DFT results

Cu2Sr3O5 (Immm, orthorhombic), (010) facet, 3.9 Å thick film by HSE06 hybrid DFT -> ionization potential 3.81 eV
Ba4SbTe2Br (I4/mmm, tetragonal), (100) facet, 10.3 Å thick film by SCAN -> electron affinity (EA) 2.30 eV
Al3Rh2Nb, (110)-oriented slab, roughly 8 angstroms thick, using the ordered phase's crystallographic axes by BEEF-vdW -> D(E) averaged from about 0.2 eV below to about 0.2 eV above EF 0.634 states/eV per atom
GaPd2RhSc4 (R-3m, rhombohedral) by r2SCAN meta-GGA -> formation energy -0.90 eV per atom